Computed values

When ReBiO4 [Cmcm] is calculated with LDA (remark: doubtful), the density of states within about 0.4 eV of the Fermi level is 0.237 states/eV per atom.